Within r2SCAN meta-GGA, ordered Ba₀.₅Ca₀.₅AuAs₀.₇₅P₀.₂₅ [Cm, monoclinic] (at a pressure of 1 GPa) is found to have a cell parameter a of 18.52 Å, a lattice parameter b of 4.441 Å, a unit cell dimension c of 7.697 Å, a mass density of 8.066 g cm⁻³, an average distance from each atom to its closest neighbor of 2.783 Å and a shortest bond length from Ca to its first coordination sphere of 3.079 Å. BaSnHgO₂Cl₂ [Cm, monoclinic] was studied in mBEEF, where its electron effective mass equals 1.13 m_e.